Calculated properties

MgS(100)/Si(110) interface, fit 2
functional: r2SCAN+rVV10
interfacial work of separation: 0.705 J m-2
shortest interatomic distance across the interface: 2.39 Å
interface dipole Δ: -2.06 eV

Cmcm HfGe2(010) on Im-3m W(110)
functional: r2SCAN+rVV10
interfacial work of separation: 4.52 J m-2
shortest interatomic distance across the interface: 2.56 Å
ΔΦ (HfGe2 relative to W): -1.11 eV

Ag(111)/Hf(0001) interface
functional: r2SCAN+rVV10
interfacial work of separation: 3.03 J m-2
shortest interatomic distance across the interface: 2.74 Å
ΔΦ (Ag relative to Hf): -0.0240 eV

PtO2 on BiTeCl
functional: r2SCAN+rVV10
E_b: 12.2 meV/Å^2
interlayer spacing: 2.88 Å

ZnS0.5625Te0.4375/GaAs on GaAs(110)
functional: HSE06 + SOC
band offset VBM(ZnS0.5625Te0.4375) − VBM(GaAs): -0.522 eV
calculated bandgap of ZnS0.5625Te0.4375: 2.20 eV
calculated bandgap of GaAs: 1.30 eV

VP(10-10)/FePt(001) interface
functional: r2SCAN+rVV10
interfacial work of separation: 4.04 J m-2
shortest interatomic distance across the interface: 2.21 Å
ΔΦ (VP relative to FePt): 0.382 eV

LaCd(100)/ErSb(100) interface
functional: r2SCAN+rVV10
interfacial work of separation: 1.51 J m-2
shortest interatomic distance across the interface: 3.11 Å
ΔΦ (LaCd relative to ErSb): -1.21 eV

Mg2Si(111)/BeO(10-10) interface
functional: r2SCAN+rVV10
interfacial work of separation: 0.603 J m-2
shortest interatomic distance across the interface: 2.18 Å
interface dipole Δ: 0.356 eV

NdN(100)/CuBSe2(110) interface
functional: r2SCAN+rVV10 with HSE06 band edges
remark: 4f levels left out
band offset VBM(NdN) − VBM(CuBSe2): 1.14 eV
band offset CBM(NdN) − CBM(CuBSe2): -0.708 eV

β-(Al0.625Ga0.375)2O3/β-(Al0.375Ga0.625)2O3 heterostructure, strained to β-Ga2O3 (010)
functional: a dielectric-dependent hybrid + SOC
band offset CBM(β-(Al0.375Ga0.625)2O3) − CBM(β-(Al0.625Ga0.375)2O3): -0.517 eV
calculated bandgap of β-(Al0.625Ga0.375)2O3: 6.37 eV
calculated bandgap of β-(Al0.375Ga0.625)2O3: 5.78 eV

TiSi2/BAs(110)
functional: r2SCAN
energy per unit interface area: 1.04 J m-2

TiSi(001)/LaCuO2(11-20) interface, fit 3
functional: r2SCAN+rVV10
shortest interatomic distance across the interface: 1.93 Å
interface dipole Δ: 1.76 eV